Computed values

At the LAK on r2SCAN geometries level, an In atom (bonded to 5 O; 2.69 Å from the defect) at interstitial H (charge +1; as a hydroxyl; nearest metals Ga at 2.5 Å, In at 2.7 Å, In at 2.8 Å, Ga at 3.1 Å and In at 3.1 Å) in non-crystalline InGaZnO₄ (remark: such values missed their lab check, which had only other elements; a learned potential made the glass) shows a quadrupole coupling C_Q of ¹¹⁵In of -148 MHz.